Crystal  System  Theory  Remark  Anisotropic hf constant b(¹⁸¹Ta) (defined by A∥ = a + 2b) [MHz]
beta-trisilicon tetranitride  point defect Taᵢ, charge +1, spin 1, about S6 symmetry, nucleus: Ta with 6 N at 2.40 to 2.41 Å, part of the defect and with the most spin  DD-PBE0 on HSE06 geometries  transition-metal guests' couplings missed their lab check; the orbital term is left out, and may be large; the isotropic part lacks core polarization  -0.54